{"formula": "Mg3O5Se", "sg": "P-1, triclinic", "xc": "r²SCAN+rVV10", "density [g/cm³]": 4.07, "energy above competing phases [meV/atom]": 71, "cohesive energy [eV/atom]": 4.78}
{"formula": "BiO8Pt6", "sg": "Pm-3, cubic", "xc": "DFT (r2SCAN)", "density [g/cm³]": 13.00, "energy above competing phases [meV/atom]": 65, "cohesive energy [eV/atom]": 4.55, "states at Fermi level [per eV per atom]": 0.24}
{"formula": "In2PtSe5", "sg": "I-4m2, tetragonal", "xc": "DFT (r2SCAN)", "density [g/cm³]": 6.52, "energy above competing phases [meV/atom]": 24, "cohesive energy [eV/atom]": 3.47}
{"formula": "MnWO4(SeO3)", "sg": "P-1", "xc": "r²SCAN+U+rVV10", "density [g/cm³]": 6.07, "energy above competing phases [meV/atom]": 111}
{"formula": "zinc telluride", "sg": "Pnma, orthorhombic", "xc": "DFT (r2SCAN)", "density [g/cm³]": 5.43, "cohesive energy [eV/atom]": 2.32, "measured": "ZnTe (F-43m): density 5.72 g/cm³; ZnTe (ZnS type, F-43m): cohesive energy 109 kcal/mol (atomization enthalpy at 298 K, thermochemical cycle)"}
{"formula": "AgPdF3", "sg": "R-3c", "xc": "DFT (r2SCAN)", "density [g/cm³]": 6.48, "energy above competing phases [meV/atom]": 3, "cohesive energy [eV/atom]": 3.23}
{"formula": "C3Sb4", "sg": "C2/m, monoclinic", "xc": "r²SCAN+rVV10", "density [g/cm³]": 5.75, "energy above competing phases [meV/atom]": 9, "cohesive energy [eV/atom]": 4.89, "states at Fermi level [per eV per atom]": 0.06}
{"formula": "Mg7NiMn6O14", "sg": "R-3", "xc": "hybrid DFT (HSE06)", "density [g/cm³]": 4.66, "energy above competing phases [meV/atom]": 33}
{"formula": "monoclinic chromium(II) sulfide", "xc": "DFT (r2SCAN)", "density [g/cm³]": 4.18, "energy above competing phases [meV/atom]": 18, "cohesive energy [eV/atom]": 4.10, "measured": "density 4.09 g/cm³ (monoclinic, theoretical density); CrS (phase not stated): cohesive energy 824 kJ/mol (heats of formation)"}
{"formula": "CuLi3Mn8O16", "sg": "Pmm2, orthorhombic", "xc": "r²SCAN+U", "density [g/cm³]": 4.54, "energy above competing phases [meV/atom]": 12}
{"formula": "K2OPr2Sb2", "sg": "I4/mmm, tetragonal", "xc": "DFT (r2SCAN)", "density [g/cm³]": 4.53, "energy above competing phases [meV/atom]": 59, "states at Fermi level [per eV per atom]": 0.16}
{"formula": "Mg7S24Sc5Ti6", "sg": "P-3m1, trigonal", "xc": "DFT (r2SCAN)", "density [g/cm³]": 2.79, "cohesive energy [eV/atom]": 4.90, "states at Fermi level [per eV per atom]": 0.082}
{"formula": "strontium carbide", "sg": "P2, monoclinic", "xc": "DFT (PBEsol)", "density [g/cm³]": 3.72, "energy above competing phases [meV/atom]": 126, "measured": "SrC2 (tetragonal, I4/mmm): density 3.2 g/cm³"}
{"formula": "O5PtY2", "sg": "Immm, orthorhombic", "xc": "DFT (r2SCAN)", "density [g/cm³]": 7.12, "energy above competing phases [meV/atom]": 319, "cohesive energy [eV/atom]": 5.95, "states at Fermi level [per eV per atom]": 0.34}
{"formula": "C8MnTi7", "sg": "Fm-3m, cubic", "xc": "DFT (r2SCAN)", "density [g/cm³]": 5.07, "energy above competing phases [meV/atom]": 45, "cohesive energy [eV/atom]": 6.88, "states at Fermi level [per eV per atom]": 0.11}
{"formula": "CuIn5Sr", "sg": "P4mm, tetragonal", "case": "treated as non-magnetic", "xc": "DFT (r2SCAN)", "density [g/cm³]": 6.74, "cohesive energy [eV/atom]": 2.81, "states at Fermi level [per eV per atom]": 0.253}